Calculated properties

[r²SCAN] Ta4ZnC2As (P-6m2): CIELAB lightness = 76, redness (a*) = 2, CIELAB yellow-blue coordinate b* = 3, CIELAB chroma = 4
[r2SCAN+rVV10] tetragonal Sc₄SnTe₃ (I4/mmm): CIELAB lightness = 68, redness (a*) = 0.00, CIELAB yellow-blue coordinate b* = 1, CIELAB chroma = 1
[r²SCAN] Ti5Ni4Ru (P4/mmm): CIELAB lightness = 71, redness (a*) = -2, CIELAB yellow-blue coordinate b* = -9, CIELAB chroma = 9
[r²SCAN] monoclinic Ti₃NS₃ (P2₁/m): CIELAB lightness = 71, redness (a*) = -1, CIELAB yellow-blue coordinate b* = 10, CIELAB chroma = 10
[r²SCAN] tetragonal La₂HfIr₄Si₃ (P-4m2): CIELAB lightness = 70, redness (a*) = 2, CIELAB yellow-blue coordinate b* = -3, CIELAB chroma = 3
[r²SCAN] MgNiAl (Imma): CIELAB lightness = 79, redness (a*) = 2, CIELAB yellow-blue coordinate b* = 2, CIELAB chroma = 3
[r²SCAN] PtInSi (P4/nmm): CIELAB lightness = 73, redness (a*) = 4, CIELAB yellow-blue coordinate b* = 0.00, CIELAB chroma = 4
[r²SCAN] CaScZn4 (Pmmm): CIELAB lightness = 81, redness (a*) = 0.00, CIELAB yellow-blue coordinate b* = 16, CIELAB chroma = 16
[r²SCAN] rhombohedral Ag₆Zn₁₂Al (R-3): CIELAB lightness = 90, redness (a*) = 0.00, CIELAB yellow-blue coordinate b* = 1, CIELAB chroma = 1
[r2SCAN+rVV10] Ca2Ge2Sb (P4/mbm): CIELAB lightness = 80, redness (a*) = -6, CIELAB yellow-blue coordinate b* = 6, CIELAB chroma = 8
[r²SCAN] triclinic VW₄Mo₂ (P-1): CIELAB lightness = 80, redness (a*) = 2, CIELAB yellow-blue coordinate b* = 1, CIELAB chroma = 2
[r²SCAN] cubic HfZrRhIr (F-43m): CIELAB lightness = 66, redness (a*) = 15, CIELAB yellow-blue coordinate b* = 2, CIELAB chroma = 15
[r²SCAN] orthorhombic CaPtZn₂ (Pnma): CIELAB lightness = 78, redness (a*) = 4, CIELAB yellow-blue coordinate b* = 7, CIELAB chroma = 8
[r²SCAN] In2Sn (Fm-3m): CIELAB lightness = 84, redness (a*) = 4, CIELAB yellow-blue coordinate b* = -9, CIELAB chroma = 10
[r2SCAN+rVV10] AuAlSe2 (P21/m): CIELAB lightness = 51, redness (a*) = 4, CIELAB yellow-blue coordinate b* = -3, CIELAB chroma = 5
[r²SCAN] orthorhombic SrLaAg₂ (Amm2): CIELAB lightness = 76, redness (a*) = -1, CIELAB yellow-blue coordinate b* = 3, CIELAB chroma = 3
[r2SCAN+rVV10] cubic TeSe (Fm-3m): CIELAB lightness = 99, redness (a*) = 0.00, CIELAB yellow-blue coordinate b* = 0.00, CIELAB chroma = 0.00
[r²SCAN] tetragonal Ti₂FeAu (P4/mmm): CIELAB lightness = 75, redness (a*) = 1, CIELAB yellow-blue coordinate b* = 0.00, CIELAB chroma = 1
[r²SCAN] rhombohedral Sc₂AgC (R-3m): CIELAB lightness = 73, redness (a*) = -1, CIELAB yellow-blue coordinate b* = 7, CIELAB chroma = 7
[r²SCAN] tetragonal Hf₄GaSi (P4/mcc): CIELAB lightness = 73, redness (a*) = 0.00, CIELAB yellow-blue coordinate b* = -1, CIELAB chroma = 1
[r²SCAN] CaRu2C2 (I4/mmm): CIELAB lightness = 68, redness (a*) = -3, CIELAB yellow-blue coordinate b* = 4, CIELAB chroma = 6
[r2SCAN+rVV10] monoclinic Y₆BiAs₃P₂ (C2/m): CIELAB lightness = 66, redness (a*) = 1, CIELAB yellow-blue coordinate b* = 0.00, CIELAB chroma = 1
[r²SCAN] tetragonal Ca₂Pd₄Ge₃Sb (P-4m2): CIELAB lightness = 83, redness (a*) = -6, CIELAB yellow-blue coordinate b* = 21, CIELAB chroma = 22
[r²SCAN] LaRh3GaB (Cmcm): CIELAB lightness = 76, redness (a*) = 0.00, CIELAB yellow-blue coordinate b* = -1, CIELAB chroma = 1
[r²SCAN] monoclinic Tm₂Mo₂C₃ (C2/m): CIELAB lightness = 72, redness (a*) = 1, CIELAB yellow-blue coordinate b* = 1, CIELAB chroma = 1
[r²SCAN] cubic Nb₃V (Fm-3m): CIELAB lightness = 81, redness (a*) = 0.00, CIELAB yellow-blue coordinate b* = 1, CIELAB chroma = 1
[r²SCAN] rhombohedral Sc₃Rh₄Al (R-3m): CIELAB lightness = 73, redness (a*) = 5, CIELAB yellow-blue coordinate b* = 13, CIELAB chroma = 14
[r²SCAN] hexagonal La₂PdP₂ (P6₃/mmc): CIELAB lightness = 68, redness (a*) = 1, CIELAB yellow-blue coordinate b* = 2, CIELAB chroma = 3
[r²SCAN] Ti2NbP (Cmcm): CIELAB lightness = 78, redness (a*) = 0.00, CIELAB yellow-blue coordinate b* = 2, CIELAB chroma = 2
[r²SCAN] orthorhombic ZrWMo₁₄ (Cmmm): CIELAB lightness = 82, redness (a*) = 0.00, CIELAB yellow-blue coordinate b* = 0.00, CIELAB chroma = 0.00
[r²SCAN] TaVNi (Imma): CIELAB lightness = 81, redness (a*) = 0.00, CIELAB yellow-blue coordinate b* = 3, CIELAB chroma = 3
[r²SCAN] La2GaSi (Amm2): CIELAB lightness = 74, redness (a*) = 0.00, CIELAB yellow-blue coordinate b* = -3, CIELAB chroma = 3